orthorhombic Ba<sub>2</sub>SiO<sub>4</sub> (Pnma) by DD-RSH-CAM with spin-orbit coupling → calculated excess of the least direct gap over the band gap by DD-RSH-CAM 0.00 eV
Lu<sub>2</sub>CrThO<sub>8</sub> (P-42m) by r²SCAN → shear modulus 47 GPa, Young's modulus 129 GPa
CuMg<sub>2</sub>Se<sub>6</sub> (P2<sub>1</sub>/c) by r2SCAN+rVV10, for the best-conducting or the mean polarisation → energy of the lowest plasmon for the best-conducting or the mean polarisation 1.07 eV
Sc4O2S3 (P63/mmc) by r2SCAN+rVV10 → calculated band gap 0.0 eV
OsTc<sub>7</sub>N<sub>4</sub> (R3m) by r²SCAN → volume 11 Å³ per atom
Sn4Sb (I41/a) by G0W0 from r2SCAN → lifetime of electrons at 2 eV by G0W0 4.9 fs, inelastic mean free path of electrons at 2 eV by G0W0 2.6 nm, inelastic mean free path of electrons at 5 eV by G0W0 1.2 nm, lifetime of holes at 2 eV by G0W0 11.0 fs, inelastic mean free path of holes at 2 eV by G0W0 5.3 nm
Ti<sub>4</sub>SiN<sub>3</sub> (R-3m) by r²SCAN → shear modulus 151 GPa, Young's modulus 372 GPa
Al2SiSe (I-42d), (110) surface by r²SCAN → surface energy 0.8 J/m²